DFT results

We ran r²SCAN+rVV10 on tetragonal SrTiO$_3$(001) (SrO termination), clean at the outset, carrying 0.8 adsorbed HF per nm² (1.21 nm² cell) (remark: from a provisional projection) and found that its mean ICOHP of the intact back bonds to Sr, Ti before the modification (surface O bonded to 1 H of the added atoms) is -1.90 eV and its mean ICOHP of the intact back bonds to Sr, Ti after the modification (surface O bonded to 1 H of the added atoms) is -0.96 eV.